compound & symmetry & functional & avg. distance from Mo to its 12 NNs [angstrom] \\
\hline
TaMo3Au2 & Amm2 & r2SCAN & 2.892 \\
MoW3Ir2Cu2 & C222 & r2SCAN & 2.730 \\